## ZrTi3Te4P2, sheet
PET-OMAD-S (machine-learned potential) results
mixing energy relative to isostructural Ti<sub>2</sub>Te<sub>2</sub>P and Zr<sub>2</sub>Te<sub>2</sub>P sheets: 11.91 meV per atom